Calculated properties

Pb2ZrTiO6 (P4mm), -3% biaxial strain in the (100) plane by rev-vdW-DF2 → volume 13 Å³/atom
1T-hafnium(IV) selenide (P-3m1, trigonal) by PBE+D3(BJ) → bulk modulus 36 GPa
C3 Hf2 N1 Zr2 (R-3m, rhombohedral), (0001) in-plane biaxial strain of +1.2% by PBE → calculated band gap 0.0 eV
Hf2ZrS6, sheet, -0.75% biaxial strain in its plane by PET-MAD-S 1.6 (machine-learned potential) → energy relative to the unstrained cell 1.221 meV/atom, mean in-plane stress, positive in tension -0.678 N/m